## SiCl<sub>4</sub> on Co/Si-terminated CoSi(100) with 3.4 preadsorbed CH<sub>2</sub>CHCH<sub>2</sub> per nm², 1.17 nm² cell
optB88-vdW//rev-vdW-DF2 results
remark: the same calculation in rev-vdW-DF2 missed its lab check on clean surfaces
adsorption energy ΔE<sub>ads</sub> (exothermic negative): -0.55 eV

## cyclo[C(CHCHO)CHCHCHCH] adsorbed on Rh(100)
rev-vdW-DF2 results
remark: this method missed its lab check
adsorption energy ΔE<sub>ads</sub> (exothermic negative): -4.91 eV
E<sub>f</sub> [H<sub>2</sub>O(g)/CH<sub>4</sub>(g)/H<sub>2</sub>(g) reference]: 5.23 eV

## CH<sub>3</sub> adsorbed on the (321) face of molybdenum with an existing adlayer of 1.8 acac/nm², 1.67 nm² cell, acac: acetylacetonate
RPBE//rev-vdW-DF2 results
remark: the same calculation in rev-vdW-DF2 missed its lab check on clean surfaces; the layer has a lower arrangement that the search missed
adsorption energy ΔE<sub>ads</sub> (exothermic negative): -2.24 eV

## Ru(CH2CHCHCH2)(PhEt) adsorbed on Ru(10-15) precovered with 11.8 H per nm², 1.69 nm² cell, PhEt: ethylbenzene
optB88-vdW//rev-vdW-DF2 results
remark: the same calculation in rev-vdW-DF2 missed its lab check on clean surfaces; an adsorbate's ring lies on the surface, and has nearly left its metal
adsorption energy ΔE<sub>ads</sub> (exothermic negative): -2.82 eV
adsorption energy penalty vs. the clean surface (positive = weaker binding): 1.62 eV

## Mo(CO)6 adsorbed on bare In0.5Ga0.5As(110), coverage 0.69 per nm², intact
ωB97M-V//r2SCAN+rVV10 results
remark: the same calculation in r2SCAN+rVV10 missed its lab check; the alloy is an ordered stand-in
adsorbate binding energy E<sub>b</sub> (more negative = stronger binding): -0.67 eV

## Al(N(CH3)2)3 adsorbed on Al-terminated θ-CuAl2(001) precovered with 2.2 dmap per nm², 1.83 nm² cell, dmap: 1-dimethylamino-2-propoxide
r2SCAN+rVV10//rev-vdW-DF2 results
remark: the same calculation in rev-vdW-DF2 missed its lab check on clean surfaces; the layer rearranges into a higher form than its reference, and a lower one may exist
adsorption energy ΔE<sub>ads</sub> (exothermic negative): -1.52 eV
adsorption energy penalty vs. the clean surface (positive = weaker binding): 1.40 eV

## atomic Cl coadsorbed with 3.9 preadsorbed N atoms per nm² on Ir(111), 1.03 nm² cell
RPBE//rev-vdW-DF2 results
remark: the same calculation in rev-vdW-DF2 missed its lab check on clean surfaces
adsorption energy ΔE<sub>ads</sub> (exothermic negative): -2.23 eV
adsorption energy penalty vs. the clean surface (positive = weaker binding): 0.34 eV

## CF<sub>2</sub>/AlN(10-10) with Al–F capping on every top Al and N–H capping on every top N, coverage 1.08 per nm², intact
ωB97M-V//r2SCAN+rVV10 results
remark: not checked against measurements; at best metastable, as a reacted form is lower in r2SCAN+rVV10
adsorbate binding energy E<sub>b</sub> (more negative = stronger binding): -0.41 eV